[r²SCAN] β-Ga2O3 (space group C2/m), Mn on Ga's site, octahedral Ga site, charge +1, 3 unpaired electrons: manganese–oxygen separation for the 5th to 6th closest neighbouring oxygen atoms = 1.98 Å, bond-stretching force constant k between Mn and its 5th through 6th closest O atoms = 3.5 eV/Å²
[r²SCAN] baddeleyite-type HfO2, Mn-on-Hf substitution (Mn_Hf), net charge: -2, number of unpaired electrons: 5: distance between Mn and its nearest O neighbour = 2.08 Å, Mn–O stretching force constant for the nearest O atom = 3.9 eV/Å², Mn–O distance to the 2nd nearest O atom = 2.10 Å, radial Mn–O force constant kr (2nd closest neighbouring O atom) = 3.1 eV/Å², Mn–O distance (3rd nearest O atom) = 2.20 Å, spring constant for stretching between manganese and the 3rd closest oxygen atom = 1.1 eV/Å²